Computed values

r²SCAN run on Ir3ZrMg2 in Cmmm, No. 65 finished: theoretical density = 12.59 g/cm^3, decomposition energy ΔEd (compound minus competing phases) = -2 meV per atom, atomization energy per atom = 5.78 eV per atom, D(EF) = 0.25 per eV per atom
r2SCAN+rVV10 run on RhPd3Sb8 in P2/m finished: theoretical density = 8.32 g/cm^3, decomposition energy ΔEd (compound minus competing phases) = 9 meV per atom, atomization energy per atom = 3.85 eV per atom, D(EF) = 0.28 per eV per atom
r²SCAN run on AgReO4 in I41/a finished: theoretical density = 7.13 g/cm^3, decomposition energy ΔEd (compound minus competing phases) = -147 meV per atom, atomization energy per atom = 5.04 eV per atom; vs expt.: density = 7.05 g/cm³ (298 K)
r²SCAN run on Rh6Sr5O18 in Im-3, No. 204 finished: theoretical density = 5.64 g/cm^3, decomposition energy ΔEd (compound minus competing phases) = 127 meV per atom, atomization energy per atom = 4.77 eV per atom, D(EF) = 0.09 per eV per atom
r²SCAN run on scheelite-type yttrium vanadate finished: theoretical density = 4.78 g/cm^3, decomposition energy ΔEd (compound minus competing phases) = 24 meV per atom, atomization energy per atom = 6.63 eV per atom; vs expt.: YVO4 (I41/amd): density = 4.22 g/cm³ (298 K)
r²SCAN run on BaLaGaO4 in P212121 finished: theoretical density = 6.33 g/cm^3, decomposition energy ΔEd (compound minus competing phases) = -19 meV per atom, atomization energy per atom = 5.87 eV per atom
r2SCAN+rVV10 run on CsCl-type ZnLa finished: theoretical density = 6.53 g/cm^3, decomposition energy ΔEd (compound minus competing phases) = -5 meV per atom, atomization energy per atom = 3.27 eV per atom, D(EF) = 0.96 per eV per atom
r²SCAN run on ordered MgTe0.5Se0.5 in R3m, No. 160 finished: theoretical density = 3.54 g/cm^3, decomposition energy ΔEd (compound minus competing phases) = 30 meV per atom, atomization energy per atom = 3.29 eV per atom
r²SCAN run on RbAs in P212121, No. 19 finished: theoretical density = 3.81 g/cm^3, decomposition energy ΔEd (compound minus competing phases) = -18 meV per atom, atomization energy per atom = 2.38 eV per atom
r²SCAN run on Ir2Ca4O9 in C2/m, No. 12 finished: theoretical density = 5.80 g/cm^3, decomposition energy ΔEd (compound minus competing phases) = 175 meV per atom, atomization energy per atom = 5.26 eV per atom, D(EF) = 0.19 per eV per atom
r2SCAN+rVV10 run on BaS2 in C2/c finished: theoretical density = 3.82 g/cm^3, decomposition energy ΔEd (compound minus competing phases) = 6 meV per atom, atomization energy per atom = 4.48 eV per atom; vs expt.: density = 3.84 g/cm³ (YbS2 type, single crystal, X-ray density, X-ray diffraction)
r2SCAN+D4 run on Hg3F2 in Fdd2, No. 43 finished: theoretical density = 10.48 g/cm^3, decomposition energy ΔEd (compound minus competing phases) = 52 meV per atom